Compound & Space group & Case & Method & Remark & Result \\
\hline
monoclinic Ba3S4I2 & C2/c, #15 & - & r2SCAN and r2SCAN+rVV10 & - & ωLO,max 215 cm-1 \\
Mg2InWO6 & P1 & - & r2SCAN+U & - & vib. free energy (50 K) 69 meV/atom; vib. free energy (100 K) 67 meV/atom; vib. free energy (200 K) 60 meV/atom; vib. free energy (298 K) 45 meV/atom; vib. free energy (600 K) -35 meV/atom; vib. free energy (1000 K) -197 meV/atom \\
rhombohedral CdGa4As4S & R3m, #160 & - & r²SCAN & signs depend on the cell's orientation & r33 -2.86 pm/V; r22 2.15 pm/V; r51 1.72 pm/V; r13 1.64 pm/V \\
chalcopyrite copper gallium sulfide & - & - & r²SCAN & - & vib. free energy (50 K) 40 meV/atom; vib. free energy (100 K) 37 meV/atom; vib. free energy (200 K) 21 meV/atom; vib. free energy (298 K) -5 meV/atom; vib. free energy (600 K) -124 meV/atom; vib. free energy (1000 K) -342 meV/atom \\
triclinic KMn(SeO4)2 & P-1, #2 & - & r²SCAN & - & V/N 15 A^3/atom \\
BaTiSi3O9 & P-6c2 & - & r²SCAN & - & ΔHf -3.2 eV atom⁻¹ \\
inverse perovskite rubidium auride oxide & - & mobile holes (h⁺) & r2SCAN with spin–orbit coupling & The undoped crystal's own electrons and holes change the coefficient by 10 μV/K or more up to 10¹⁹ per cm³ at 300 K, up to 10²⁰ at 600 K and up to 10²¹ at 900 K, and the second set's often at heavier doping and lower temperature too. Those values, of which some even have their sign reversed, hang on the gap, and on giving electrons and holes the same relaxation time. r2SCAN usually makes a gap too narrow. HSE06 gives these bands a gap of 0.94 eV & S at carrier concentration 1e+18 cm⁻³ and T = 900 K -73 uV/K; S at carrier concentration 1e+19 cm⁻³ and T = 900 K -67 uV/K; S at carrier concentration 1e+20 cm⁻³ and T = 900 K 6 uV/K; S at carrier concentration 1e+21 cm⁻³ and T = 900 K 222 uV/K \\
SrLaVO4 & I4mm & - & r2SCAN+U & - & ΔHf -3.2 eV atom⁻¹ \\
monoclinic SrCuSbSe3 & P21/m, #11 & - & r2SCAN+rVV10 & - & average vibrational frequency of the strontium atoms 105 cm-1; average vibrational frequency of the copper atoms 104 cm-1; average vibrational frequency of the antimony atoms 95 cm-1; average vibrational frequency of the selenium atoms 124 cm-1 \\
cubic Cs2Ba2(CO3)3 & I213, #199 & - & r²SCAN & signs depend on the cell's orientation & e14 component of the piezoelectric stress tensor 0.01 C m⁻² \\